r²SCAN+rVV10 gives a full inhibitor layer of C6H6 (bound by C6H6 → C6H5* + ½ H2) on pristine Mo(110) (1.54 nm² supercell, coverage of 2.6 molecules/nm²) a mean length of the C-Mo bonds to the surface of 2.34 Å, a mean Bader charge of a molecule's largest adsorbed fragment of -1.51 e and a change in the cell's dipole moment from the uninhibited surface (positive if its positive end points outward) of 1.09 e Å.